At the MS-PBEl level, Al4Cu3Pt [Im-3m] (remark: doubtful: it includes the strain energy of another functional's geometry) shows a ΔE_f of -0.5 eV per atom.
At the optB88-vdW level, Au3Pd4 [Immm] (remark: doubtful: it includes the strain energy of another functional's geometry) shows a ΔE_f of -0.1 eV per atom.
According to DFT-HSE06, PtIr5Rh2 [C222] has a ΔE_f of 0.0 eV per atom.
At the PET-OMat-S (machine-learned potential) level, Mo4Ti [R-3m] shows a ΔE_f of -0.1 eV per atom.
According to MACE-MPA-0 (machine-learned potential), IrFeB [Fdd2] has a ΔE_f of -0.1 eV per atom.
At the PET-OMat-S (machine-learned potential) level, Ni6CoFe3 [P21/m] shows a ΔE_f of -0.1 eV per atom.
At the DFT-PBEsol level, NbZr2HfN4 [P4/mmm] shows a ΔE_f of -1.7 eV per atom.
According to OFR2, ordered Ba2Si0.5Ge0.5 [R-3m] (remark: doubtful: it includes the strain energy of another functional's geometry) has a ΔE_f of -0.5 eV per atom.
According to r²SCAN+D3(BJ), CdLiPSe4 [I-4] has a ΔE_f of -0.6 eV per atom.
At the PBEsol+D3(BJ) level, Ba7SrGe4As8 [P1] shows a ΔE_f of -0.9 eV per atom.
According to DFT-HSE06, In3Hf2Mg [Cmmm] (remark: doubtful: it includes the strain energy of another functional's geometry) has a ΔE_f of -0.2 eV per atom.
According to DFT-r2SCAN, Sn2Ni8Sb [Immm] has a ΔE_f of -0.1 eV per atom.